{"compound": "alpha-aluminum fluoride", "system": "molybdenum interstitial", "method": "HSE", "remark": "a lower state may be missing; this method missed its lab check on levels", "ZPL energy for hole capture by the +1 charge state [eV]": 6.34, "structural relaxation energy after a defect of charge +1 captures a hole [eV]": 1.47, "mean phonon energy Eph for capture of a hole by the +1 charge state [meV]": 74, "lower-bound Huang-Rhys factor for capture of a hole by the defect with charge +1": 19.9, "classical activation barrier to radiationless hole capture at a centre of charge +1 [eV]": 4.05, "PL peak position for radiative hole capture by the +1 charge state [eV]": 4.87}
{"compound": "wurtzite CdSe", "space_group": "P63mc", "system": "As on Se's site", "method": "HSE", "remark": "not checked against measurements", "zero-phonon energy for electron capture at a centre of charge 0 [eV]": 0.98}
{"compound": "2H-tungsten diselenide", "space_group": "P63/mmc, hexagonal", "system": "selenium-site bismuth", "method": "DD-RSH-CAM", "remark": "this method missed its lab check on levels", "zero-phonon energy for electron capture at a centre of charge 0 [eV]": 1.22, "Franck–Condon relaxation energy on electron trapping by the 0 charge state [eV]": 0.10, "mean phonon energy ħω for electron capture at q = 0 [meV]": 19, "Huang–Rhys factor S (lower bound, electron capture, q = 0)": 5.0, "classical electron capture barrier for charge state 0 [eV]": 3.27, "peak emission energy Eem for electron capture at charge 0 (if radiative) [eV]": 1.12}
{"compound": "ordered Hf0.5Zr0.5O2", "space_group": "P-1, triclinic", "system": "copper interstitial, ordered phase of the alloy", "method": "DD-RSH-CAM", "remark": "a lower state may be missing; this method missed its lab check on levels", "ZPL energy for hole capture by the +1 charge state [eV]": 3.85, "structural relaxation energy after a defect of charge +1 captures a hole [eV]": 1.99, "mean phonon energy Eph for capture of a hole by the +1 charge state [meV]": 46, "classical activation barrier to radiationless hole capture at a centre of charge +1 [eV]": 0.43, "PL peak position for radiative hole capture by the +1 charge state [eV]": 1.86, "spectral width of the emission at T = 300 K (h⁺ capture, initial q = +1) [eV]": 0.84}
{"compound": "c-boron nitride", "system": "nitrogen-site chlorine", "method": "DD-RSH-CAM", "ZPL energy for hole capture by the +1 charge state [eV]": 5.04, "structural relaxation energy after a defect of charge +1 captures a hole [eV]": 1.03, "mean phonon energy Eph for capture of a hole by the +1 charge state [meV]": 108, "lower-bound Huang-Rhys factor for capture of a hole by the defect with charge +1": 9.5, "classical activation barrier to radiationless hole capture at a centre of charge +1 [eV]": 3.92, "PL peak position for radiative hole capture by the +1 charge state [eV]": 4.01}
{"compound": "zinc-blende cadmium sulfide", "space_group": "F-43m, cubic", "system": "nitrogen interstitial", "method": "DD-RSH-CAM", "remark": "a lower state may be missing; this method missed its lab check on levels", "ZPL energy for hole capture by the 0 charge state [eV]": 1.85, "structural relaxation energy after a defect of charge 0 captures a hole [eV]": 0.76, "mean phonon energy Eph for capture of a hole by the 0 charge state [meV]": 62, "classical activation barrier to radiationless hole capture at a centre of charge 0 [eV]": 0.39, "PL peak position for radiative hole capture by the 0 charge state [eV]": 1.09, "spectral width of the emission at T = 300 K (h⁺ capture, initial q = 0) [eV]": 0.56}
{"compound": "2H-MoS2", "space_group": "P63/mmc", "system": "Ag on Mo's site", "method": "HSE", "zero-phonon energy for electron capture at a centre of charge 0 [eV]": 0.91, "Franck–Condon relaxation energy on electron trapping by the 0 charge state [eV]": 0.02, "peak emission energy Eem for electron capture at charge 0 (if radiative) [eV]": 0.89, "emission bandwidth at 300 K for electron capture by a center of charge 0 [eV]": 0.08}
{"compound": "ordered In0.125Al0.875N", "space_group": "Cm, monoclinic", "system": "carbon interstitial, ordered phase of the alloy", "method": "DD-RSH-CAM", "remark": "a lower state may be missing; this method missed its lab check on levels", "zero-phonon energy for electron capture at a centre of charge +2 [eV]": 2.67, "Franck–Condon relaxation energy on electron trapping by the +2 charge state [eV]": 1.60, "mean phonon energy ħω for electron capture at q = +2 [meV]": 120, "classical electron capture barrier for charge state +2 [eV]": 0.18, "peak emission energy Eem for electron capture at charge +2 (if radiative) [eV]": 1.06, "emission bandwidth at 300 K for electron capture by a center of charge +2 [eV]": 1.04}
{"compound": "B-tantalum pentoxide", "space_group": "C2/c, monoclinic", "system": "oxygen-site fluorine, site 8f (2 × Ta, mean bond length 1.92 Å)", "method": "HSE", "remark": "this method missed its lab check on levels", "ZPL energy for hole capture by the 0 charge state [eV]": 4.53, "structural relaxation energy after a defect of charge 0 captures a hole [eV]": 0.69, "mean phonon energy Eph for capture of a hole by the 0 charge state [meV]": 88, "lower-bound Huang-Rhys factor for capture of a hole by the defect with charge 0": 7.9, "classical activation barrier to radiationless hole capture at a centre of charge 0 [eV]": 5.30, "PL peak position for radiative hole capture by the 0 charge state [eV]": 3.84}
{"compound": "diamond-cubic Ge", "space_group": "Fd-3m", "system": "interstitial C", "method": "HSE", "remark": "an unsure finite-size correction; a lower state may be missing; a charge may not be stable; this method missed its lab check on levels", "zero-phonon energy for electron capture at a centre of charge +1 [eV]": 0.41}
{"compound": "zinc-blende silicon carbide", "system": "silicon-site niobium", "method": "r²SCAN with HSE06 band edges + a polaron self-interaction correction", "ZPL energy for hole capture by the 0 charge state [eV]": 2.05, "structural relaxation energy after a defect of charge 0 captures a hole [eV]": 0.29, "mean phonon energy Eph for capture of a hole by the 0 charge state [meV]": 84, "lower-bound Huang-Rhys factor for capture of a hole by the defect with charge 0": 3.5, "classical activation barrier to radiationless hole capture at a centre of charge 0 [eV]": 2.63, "spectral width of the emission at T = 300 K (h⁺ capture, initial q = 0) [eV]": 0.38}
{"compound": "ordered Ga0.125Al0.875N", "space_group": "Cm, monoclinic", "system": "aluminum-site molybdenum, alloy with ordered site occupancy, 4b crystallographic site with 4 adjacent nitrogen atoms, 1.89 Å away on average", "method": "r²SCAN with HSE06 band edges", "zero-phonon energy for electron capture at a centre of charge +2 [eV]": 3.46, "Franck–Condon relaxation energy on electron trapping by the +2 charge state [eV]": 0.63, "mean phonon energy ħω for electron capture at q = +2 [meV]": 92, "Huang–Rhys factor S (lower bound, electron capture, q = +2)": 6.8, "classical electron capture barrier for charge state +2 [eV]": 3.20, "emission bandwidth at 300 K for electron capture by a center of charge +2 [eV]": 0.58}